First-principles data

crystal	case	method	remark	net Bader charge on the Cu atom [e]	overall QTAIM (Bader) charge of the ligands [e]	outward shift of the Cu atom [Å]	minimum Cu-surface bond length [Å]	number of unbroken bonds between the Cu atom and the surface
CuCl2(001) surface	top Cu atom (originally bonded to 4 Cl) carrying 1 CNCH3, periodic surface cell, 1.67 nm² in area	r2SCAN+rVV10	a lower magnetic state may exist; a structure isn't fully relaxed; another spin state is close in energy; includes a change of distant moments; its electronic state is in doubt	0.96	0.17	2.08	2.21	3